Calculated properties

crystal, case, theory, remark, result
clean (-111) face of HfO2 in the monoclinic phase, "C atom (in C3H5O2; bonded to 2 H and 2 C) of reacted EtCOOH (split into C3H5O2 (on Hf) and H (on O)), coverage 0.76 per nm²", r2SCAN+rVV10, other products may be lower, min. C-H bond distance 1.09 angstrom; largest bonded C–H distance 1.10 angstrom; minimum C–C bond length 1.50 angstrom; longest C–C bond length 1.52 angstrom; z − z(top heavy atom of the adsorbate-free surface) 2.6 angstrom
α-cristobalite SiO2(101) with 4.9 single silanols per nm², "C atom (in C4H11GaN2; bonded to 3 H and N; one of 3 alike) of the adsorbed product of the step O-Ga(NMe2)2* + H → O-Ga(NMe2)(NMeCH2)* + H2 (earlier: Ga(NMe2)3 monomer binds at O-H and loses NMe2 as HNMe2), coverage 0.61 per nm²", r2SCAN+rVV10, the product may have lower forms, min. C-H bond distance 1.09 angstrom; largest bonded C–H distance 1.10 angstrom; C–N bond length 1.47 angstrom; z − z(top heavy atom of the adsorbate-free surface) 2.8 angstrom